Calculated properties

orthorhombic Sc3In2AlN6 (Pmm2), Zr on the Sc site (site 2 of 3), on 1 of 12 sublattice sites by r2SCAN+D3(BJ) -> calculated largest gap near EF 1.612 eV, calculated energy separation between the highest filled and lowest empty states 0.000 eV